| compound | space group | theory | average volume per atom [A^3/atom] |
|---|---|---|---|
| MnFe2Sn3 | Cmmm | r²SCAN | 18.8 |